Simulation summary

1. non-crystalline Si<sub>3</sub>N<sub>4</sub> with 4.3 surface NH<sub>2</sub> and 4.3 surface NH per square nanometer, bis(ethylcyclopentadienyl)ruthenium adsorbed on a full inhibitor layer of butanoic acid (bound by nPrCOOH + NH2* → C4H7O2* + NH3; 4.3 per nm²), less one molecule per cell,, surface cell area 1.16 nm²: rev-vdW-DF2//r2SCAN+rVV10 (remark: not checked against measurements; one patch of a glass that a learned potential made; the slab has a lower form) adsorption energy for molecular (undissociated) adsorption, negative if favorable -0.68 eV
2. a-SiO<sub>2</sub> slab with 4.1 surface OH per nm², (benzene)(1,3-cyclohexadiene)ruthenium adsorbed on a full inhibitor layer of bis(dimethylamino)dimethylsilane (bound by SiMe2(NMe2)2 + H* → SiC4H12N* + C2H7N; 2.1 per nm²), surface cell area 1.45 nm²: optB88-vdW//r2SCAN+rVV10 (remark: not checked against measurements; one patch of a glass that a learned potential made; the slab has a lower form) adsorption energy for molecular (undissociated) adsorption, negative if favorable -1.03 eV
3. clean (0001) surface of ruthenium, MoO2Cl2 adsorbed on a full inhibitor layer of butylphosphonic acid (bound by BuPO3H2 → PC4H10O3* + ½ H2; 5.7 per nm²), less one molecule per cell,, surface cell area 1.57 nm²: rev-vdW-DF2//r2SCAN+rVV10 (remark: not checked against measurements; the reference layer relaxed to a lower form) adsorption energy for molecular (undissociated) adsorption, negative if favorable -1.94 eV
4. a-Al<sub>2</sub>O<sub>3</sub> slab with 7.2 surface OH per nm², MoOCl4 adsorbed on a full inhibitor layer of aniline (bound by aniline + OH* → C6H6N* + H2O; 4.5 per nm²), surface cell area 1.11 nm²: r2SCAN+rVV10 (remark: not checked against measurements; one patch of a glass that a learned potential made; the adsorbed precursor is ionized, so this holds only at about one per cell; the slab has a lower form) adsorption energy for molecular (undissociated) adsorption, negative if favorable -0.77 eV
5. a-HfO<sub>2</sub> slab with 6.7 surface OH per nm², tetrakis(dimethylamido)hafnium adsorbed on a full inhibitor layer of hexanethiol (bound by HexSH + OH* → C6H13S* + H2O; 4.2 per nm²), surface cell area 1.19 nm²: HSE06-D3(BJ)//r2SCAN+rVV10 (remark: not checked against measurements; one patch of a glass that a learned potential made) adsorption energy for molecular (undissociated) adsorption, negative if favorable -0.73 eV
6. bare Cu(111), methoxo(methyl)bis(methylcyclopentadienyl)hafnium adsorbed on a full inhibitor layer of pyridine (bound by pyridine → C5H4N* + ½ H2; 4.7 per nm²), 1.48 nm² cell: optB88-vdW//r2SCAN+rVV10 (remark: not checked against measurements) adsorption energy for molecular (undissociated) adsorption, negative if favorable -0.89 eV
7. clean (110) surface of tungsten, tetrakis(ethylmethylamido)hafnium adsorbed, surface cell area 1.13 nm²: RPBE//r2SCAN+rVV10 (remark: not checked against measurements; crowded by its periodic images) adsorption energy for molecular (undissociated) adsorption, negative if favorable 0.44 eV
8. native copper oxide modeled as Cu<sub>2</sub>O(100) with 5.6 bridging OH nm⁻², tricarbonyl(trimethylenemethane)ruthenium adsorbed on a full inhibitor layer of acetylacetone (enol) (bound by Hacac + OH* → C5H7O2* + H2O; 2.8 per nm²), surface cell area 1.43 nm²: rev-vdW-DF2//r2SCAN+rVV10 (remark: not checked against measurements) adsorption energy for molecular (undissociated) adsorption, negative if favorable -0.35 eV